Calculated properties

Within r2SCAN, orthorhombic Mg5Ag2Sb4 (Cmm2) is found to have a ΔH_f of -0.34 eV per atom.
Cs2GeO3 (Cmcm) was studied in r2SCAN0, where its ΔH_f equals -1.85 eV per atom.